Computed values

Within G0W0@ωB97X-D3(BJ)//ωB97X-D3(BJ), gaseous Sc(vinyl)Cl2 (name: dichloro(vinyl)scandium) (remark: not checked against measurements) is found to have a binding energy of occupied level 7 counted down from the HOMO, degenerate levels counted once of 15.0 eV, a binding energy of occupied level 8 counted down from the HOMO, degenerate levels counted once of 16.8 eV, a binding energy of occupied level 9 counted down from the HOMO, degenerate levels counted once of 19.8 eV, a binding energy of occupied level 10 counted down from the HOMO, degenerate levels counted once of 23.8 eV, a binding energy of occupied level 11 counted down from the HOMO, degenerate levels counted once of 24.0 eV and a binding energy of occupied level 12 counted down from the HOMO, degenerate levels counted once of 25.2 eV.

Within r2SCAN ΔSCF on r2SCAN+rVV10 geometries, a C atom (bonded to 3 H and C; one of 3 alike) of intact adsorbed dicobalt hexacarbonyl tert-butylacetylene on bare Ru(0001) (coverage 0.63 per nm²) (remark: not checked against measurements; partly dissociated, with a bond stretched by over 18%) is found to have an initial-state part of the C 1s shift (relative to C bonded to 3 H and C in gaseous CCTBA, after adding the adsorbate-free surface's work function) of 0.05 eV.

Within r2SCAN+rVV10, the band of the antisymmetric deformation of CH3 bonded to N (mixed with the antisymmetric deformation of CH3 bonded to C; 4 modes per cell) at the reacting site after the step N-H* + Mo(NtBu)2(NMe2)2 → N-Mo(NtBu)2(NMe2)* + HNMe2 on β-Si3N4(0001) functionalized with NH2 at 6.0/nm² and NH at 6.0/nm² (cell area 1.5 nm²) (remark: such values missed their lab check in r2SCAN+rVV10; the product may have lower forms) is found to have a lowest harmonic frequency in the band of 1453 cm⁻¹, a highest harmonic frequency in the band of 1490 cm⁻¹, a band position in the harmonic approximation with the electric vector perpendicular to the surface of 1476 cm⁻¹ and an IR frequency in the harmonic approximation, with the E-field along the surface of 1467 cm⁻¹.

Within r2SCAN+rVV10, a hexagonal wurtzite Al0.67Sc0.33N(0001) slab between the Ti-terminated (111) surfaces of two TiN electrodes shorted together (8 cation planes thick, ordered alloy with zigzag chains of the rarer cation, rock-salt TiN strained to fit the film, single domain, with Y in place of all the outermost cations at its top interface, polarized toward the top interface) (remark: not checked against measurements; the electrode is strained by up to 5.6%; an interface reacted) is found to have a mid-film out-of-plane polarization as a fraction of the bulk value of 103 %.